DFT results

We ran r²SCAN+rVV10 on charge-compensated Sc-doped tetragonal HfO₂ (P42/nmc) with Sc on 6.25% of cation sites and vacancies on 1.56% of O sites (clamped to the polar phase's (111) plane at +3% biaxial strain, in its own lowest orientation, one quasi-random Hf30Sc2O63 cell) (remark: the tetragonal cell is distorted, and is tetragonal only on average) and found that its average Z*_Born(Sc) is 3.85 e, its average Z*_Born(Hf) is 5.15 e and its average Z*_Born(O) is -2.57 e.